DFT results

Task: estimate the HSE06 hybrid DFT result for an O vacancy near the interface of HfO2 on SiO2 on Si(001) (in amorphous SiO2, 2.2 Å from interface 1 with the upper Si(001) face, site coordinated by 2 Si) (remark: one site in one model; one charge is only metastable; not converged with the cell's size; this method missed its lab check; includes rebonding).
Answer: vertical (Franck–Condon) transition level from charge state +1 to 0, above EV of Si 1.43 eV, Franck-Condon relaxation energy in charge state 0 after the vertical transition from +1 2.39 eV and ΔQ between the relaxed geometries of charge states +1 and 0 19.0 amu^½ Å

Task: estimate the HSE06 hybrid DFT result for interstitial H near the Si(001)/Si4O5N2 interface (Δz = 0.4 Å into Si from interface 2, 1 Si bonded in the +1 state, 1 Si in the -1 state) (remark: one site in one model; this method missed its lab check; includes rebonding).
Answer: vertical (Franck–Condon) transition level from charge state 0 to -1, above EV of Si 1.35 eV, Franck-Condon relaxation energy in charge state -1 after the vertical transition from 0 0.33 eV, vertical (Franck–Condon) transition level from charge state -1 to 0, above EV of Si 0.36 eV, Franck-Condon relaxation energy in charge state 0 after the vertical transition from -1 0.66 eV and ΔQ between the relaxed geometries of charge states 0 and -1 7.6 amu^½ Å

Q: What does HSE06 hybrid DFT give for a Si vacancy near the interface of SiO2 on Si(110) (8.6 Å into the Si from interface 1, at a site bonded to 4 Si) (remark: one site in one model; this method missed its lab check; includes rebonding)?
A: The vertical (Franck–Condon) transition level from charge state -1 to -2, above EV of Si is 1.30 eV, the Franck-Condon relaxation energy in charge state -2 after the vertical transition from -1 is 0.38 eV, the vertical (Franck–Condon) transition level from charge state -2 to -1, above EV of Si is 0.74 eV, the Franck-Condon relaxation energy in charge state -1 after the vertical transition from -2 is 0.18 eV and the ΔQ between the relaxed geometries of charge states -1 and -2 is 10.5 amu^½ Å.

Task: estimate the HSE06 hybrid DFT result for an N vacancy near the interface of Si3N4 on Si(001) (3.7 Å into the amorphous Si3N4 from interface 1, at a site bonded to 3 Si) (remark: one site in one model; this method missed its lab check).
Answer: vertical (Franck–Condon) transition level from charge state 0 to -1, above EV of Si 1.56 eV, Franck-Condon relaxation energy in charge state -1 after the vertical transition from 0 0.81 eV, vertical (Franck–Condon) transition level from charge state -1 to 0, above EV of Si -0.09 eV, Franck-Condon relaxation energy in charge state 0 after the vertical transition from -1 0.84 eV and ΔQ between the relaxed geometries of charge states 0 and -1 1.9 amu^½ Å

Task: estimate the HSE06 hybrid DFT result for N-vacancy defect near the interface between Si2N2O and Si(001) (site with 3 bonded Si neighbours, 0.4 Å into Si from interface 2) (remark: one site in one model; one charge is only metastable; the carrier is trapped on other atoms nearby; this method missed its lab check; includes rebonding).
Answer: vertical (Franck–Condon) transition level from charge state +2 to +1, above EV of Si 0.72 eV, Franck-Condon relaxation energy in charge state +1 after the vertical transition from +2 1.09 eV and ΔQ between the relaxed geometries of charge states +2 and +1 14.0 amu^½ Å

Q: What does HSE06 hybrid DFT give for a silicon vacancy (V_Si) in the vicinity of the Si(001)-HfO2 interface (at a depth of 8.5 Å in the Si from interface 1, between its upper (001) surface and HfO2, site bound to 4 Si) (remark: one site in one model; the defect moves or rebonds away from this site; not converged with the cell's size; this method missed its lab check; includes rebonding)?
A: The vertical (Franck–Condon) transition level from charge state 0 to -1, above EV of Si is 1.06 eV, the Franck-Condon relaxation energy in charge state -1 after the vertical transition from 0 is 0.44 eV, the vertical (Franck–Condon) transition level from charge state -1 to 0, above EV of Si is 0.31 eV, the Franck-Condon relaxation energy in charge state 0 after the vertical transition from -1 is 0.32 eV and the ΔQ between the relaxed geometries of charge states 0 and -1 is 9.8 amu^½ Å.